## Hf5In (P4/mmm), (110) surface, 4.4 Å film
r²SCAN results
calculated band-gap energy: 0.00 eV

## RuAl3 (P42/mnm), B substituting for Al (9-fold site), 1 in 24
r²SCAN results
a: 6.494 Å
lattice constant c: 6.390 Å
average distance from the impurity site to the 9 nearest atoms: 2.613 Å
relative change in volume per atom: -2.364 %

## CaSc4Ni5 (P4/mmm)
MACE-MPA-0 (machine-learned potential) results
heat of formation: -0.42 eV per atom

## WTi2SiC4 (P3m1), Cr_W, substitution level 1/4
optB86b-vdW results
total spin magnetic moment of the cell: 2.025 μB
largest local spin magnetic moment μ_spin: 1.833 μB